Calculated properties

r2SCAN+rVV10 predicts that Fm3̄m iridium(111) on a R3̄m Sr₃P₂O₈(0001) substrate (remark: this method failed a lab check: work of separation) has a work of separation of 0.654 J/m².